{"compound": "GST-124", "system": "2D sheet, uniaxially strained by +1% along a shortest lattice vector", "method": "DFT (LDA)", "remark": "doubtful", "valence band maximum below the vacuum level [eV]": 5.26}
{"compound": "Sb4SSeTe4", "system": "2D sheet", "method": "HSE06@PBE", "remark": "doubtful", "valence band maximum below the vacuum level [eV]": 5.10}